r²SCAN on HSE06 geometries run on β-gallium sesquioxide, zinc substitutional on gallium adjacent to an oxygen-site vacancy, charge 0, spin 1/2, on the O site with 3 Ga at a mean 1.91 Å and the Ga site with 6 O at a mean 2.00 Å, about C1 symmetry, nucleus: O with 4 Ga at 1.88 to 2.07 Å, 1.88 Å from the atom with the most spin (remark: this charge is never the stable one; in a test radical the isotropic part was over 25% off the all-electron value) finished: a_iso(¹⁷O) = -37.5 MHz, A_dip(¹⁷O) (A∥ = A_iso + 2A_dip) = -6.61 MHz